Calculated properties

a-In–Ga–Zn–O with cation ratio In:Ga:Zn = 1:1:4, Ga atom (with a share of the trapped electrons; neighbours O at 2.01, 2.03 and 2.05 Å; nearest metal Zn at 2.62 Å; 1.45 Å from the defect) at an O vacancy (charge 0; the missing O was bonded to 1 In, 1 Ga and 1 Zn; nearest metals Ga at 1.4 Å, Zn at 1.5 Å, In at 2.8 Å, Ga at 3.3 Å and Zn at 3.5 Å) by LAK on r2SCAN geometries (remark: such values missed their lab check; a learned potential made the glass) -> ⁷¹Ga QCC (C_Q) -22.1 MHz, asymmetry parameter of the nuclear quadrupole interaction 0.34
amorphous Si3N4 with surface densities of 4.3 NH2 and 4.3 NH per nm², reaction N-H* + RuCpEt(CO)2 → N-Ru(C5H5)(CO)2* + C2H6 (RuCpEt(CO)2 = dicarbonyl(cyclopentadienyl)(ethyl)ruthenium), lateral cell area: 1.16 nm² by ωB97M-V//r2SCAN+rVV10 (remark: not checked against measurements; its edge-sharing tetrahedra may be unusually reactive; one patch of a glass that a learned potential made; the slab has a lower form) -> energy change of reaction from isolated reactants to adsorbed products 0.90 eV, energy of the separated products relative to the separated reactants 1.34 eV, net reaction energy with reactants and products at infinite separation and the surface annealed 0.83 eV, energy cost of desorbing the volatile by-product 0.44 eV
gas-phase dissociative ionization e⁻ + BF3(OMe2) → BF3⁺ + Me2O + 2 e⁻ by B2GP-PLYP-D3(BJ)//ωB97X-D3(BJ) (remark: not checked against measurements) -> 0 K thermochemical threshold energy 16.03 eV
antipolar orthorhombic Hf0.5Zr0.5O2 (Pbca) with 6.25 cat.% La, 6.25 cat.% Ga and charge-compensating oxygen vacancies (3.12% of O sites), no applied stress, one SQS realization with cell contents Hf14Zr14La2Ga2O62 by r2SCAN+rVV10 -> effective coordination number (ECN) of La 6.8, average bond length of La 2.412 Å, effective coordination number (ECN) of Hf 6.6, average bond length of Hf 2.126 Å, effective coordination number (ECN) of Zr 6.5, average bond length of Zr 2.140 Å
the gas-phase dissociation SiEtCl → SiCl + C2H5 by B2GP-PLYP-D3(BJ)//ωB97X-D3(BJ) (remark: not checked against measurements) -> D_0 2.88 eV
the reaction MoOCl4(g) + 2 SiH4(g) → Mo(s) + 2 SiCl2(g) + 4 H2(g) + 1/2 O2(g) by CCSD(T) with measured sublimation enthalpies -> ΔH_298K for the reaction 1.60 eV
decomposition of the BN adsorbate to B and N adatoms on silicon-terminated TaSi2(10-12) by harmonic transition-state theory on RPBE//rev-vdW-DF2 (remark: the surface itself rearranges) -> log10 of the reverse rate constant in s⁻¹ at 300 °C, per site at unit coverages 4.3
cubic diamond (C), Cl_C, q = +1, without phonon-carrier scattering by PBEsol (partly with r2SCAN force constants) + T-matrix and Boltzmann transport (remark: the same calculation in r2SCAN missed its lab check on dopants that give free carriers; from a small supercell, whose images affect the defect strongly; the force constants are rough) -> lattice heat conductivity for 1 × 10¹⁷ defects per cubic centimetre at 300 K 2290 W/(m K), lattice component of the thermal conductivity at 300 K with 1 × 10¹⁸ defects per cm³ 2070 W/(m K), lattice thermal conductivity (LTC) with 1 × 10^19 defects/cm^3 at T = 300 K 1290 W/(m K), phonon thermal conductivity at 300 K and a defect density of 1 × 10²⁰ cm⁻³ 462 W/(m K)
coincidence interface of Al3Sc(111) with Si-terminated 3C-SiC(111), near-coincidence 4:13 cell, rotated through 13.9°, SiC layer under 4.1% and 4.1% in-plane strain by r2SCAN+rVV10 (remark: the same calculation in r2SCAN missed its lab check; an idealized interface; the partner is strained, as a thick film wouldn't be; its electronic or magnetic state is unsure) -> work of adhesion, W_ad 2.79 J/m²
the asymmetric 48.6° grain boundary (2 -5 0)/(-14 -1 8) (Σ87) in fcc Ir by RPBE (remark: not checked against measurements) -> grain boundary formation energy 1.83 J/m²
a single Mn adatom on monolayer MoS2 by transition-state theory on HSE06//r2SCAN+rVV10 with r2SCAN+rVV10's prefactor (remark: the same calculation in r2SCAN+rVV10 missed its lab check on barriers; functionals disagree on its spin) -> Γ_hop per path in the easiest direction at 25 °C 3.2e+09 s⁻¹, Γ_hop per path in the easiest direction at 100 °C 1.4e+10 s⁻¹, Γ_hop per path in the easiest direction at 250 °C 7.1e+10 s⁻¹, Γ_hop per path in the easiest direction at 400 °C 1.8e+11 s⁻¹
baddeleyite-type HfO2, Ni_i, net charge +2 per defect, number density 1 x 10^20/cm^3, scattering by free charge carriers excluded by PBEsol (partly with r2SCAN force constants) + T-matrix and Boltzmann transport (remark: the same calculation in r2SCAN missed its lab check on dopants that give free carriers; the defect's scattering is probably a little low; the host's anharmonic force constants fit less well than usual) -> mean phonon scattering rate at 1.5 THz due solely to defect-induced IFC changes 3.2 ns⁻¹, mean phonon scattering rate at 2 THz due solely to defect-induced IFC changes 8.0 ns⁻¹, mean phonon scattering rate at 3 THz due solely to defect-induced IFC changes 35 ns⁻¹, mean phonon scattering rate at 4 THz due solely to defect-induced IFC changes 65 ns⁻¹, mean phonon scattering rate at 6 THz due solely to defect-induced IFC changes 100 ns⁻¹, mean phonon scattering rate at 8 THz due solely to defect-induced IFC changes 98 ns⁻¹
H-terminated Si(001)-(2×1) under −1.5% in-plane strain, reaction Si3H8(g) + H* → SiH3* + Si2H6(g) (exchange with a surface group; the molecule's Si atom gives one of its own H atoms to the leaving group, and takes the surface's) at a surface Si atom, 2.29 nm² slab cell by transition-state theory on ωB97M-V//r2SCAN+rVV10 (remark: not checked against measurements; a higher saddle may lie on the way) -> log10 of the rate constant in s⁻¹ from the adsorbed state at 800 °C 3.6, log10 of the rate constant in s⁻¹ from the adsorbed state at 1000 °C 5.1
amorphous SiO2 with 4.1 OH per nm², reaction [C2H3O2]* + Hf(NEtMe)4 → NEtMe* + [C2H3O2]Hf(NEtMe)3 (Hf(NEtMe)4 = tetrakis(ethylmethylamido)hafnium) at a full inhibitor layer of acetic acid (bound by AcOH + OH* → C2H3O2* + H2O; 3.4 per nm²), less one molecule per cell,, 1.45 nm² cell, gas at 10 Pa by transition-state theory on optB88-vdW//r2SCAN+rVV10 (remark: not checked against measurements; from a constrained structure, not a true saddle; one patch of a glass that a learned potential made; the slab has a lower form; with estimated vibrations) -> decadic logarithm of the rate coefficient in s⁻¹ for reaction out of the adsorbed state at 250 °C 7.3
bare tungsten(110), reaction MoOCl4 → MoOCl3* + Cl* at a full inhibitor layer of butanal (bound by butanal → C4H7O* + ½ H2; 4.0 per nm²), less one molecule per cell,, lateral cell area: 1.48 nm² by rev-vdW-DF2//r2SCAN+rVV10 (remark: not checked against measurements; the inhibitors move aside, over an unknown barrier) -> energy change of reaction from isolated reactants to adsorbed products -3.38 eV
4H-SiC, Ti_i, 4H polytype, charge 0, spin 1, about Cs symmetry, nucleus: C with 4 Si at 1.80 to 1.97 Å and 1 Ti at 2.14 Å, 2.14 Å from the atom with the most spin, mean of 2 alike by HSE06 (remark: the ground state is unsure) -> isotropic ¹³C hyperfine coupling constant -0.29 MHz, ¹³C anisotropic hyperfine parameter b (A∥ = a + 2b) 2.32 MHz, spin-up minus spin-down electron count in the atom's Voronoi cell 0.083 electrons, atomic p spin population ρ_p (PAW sphere) 0.027 electrons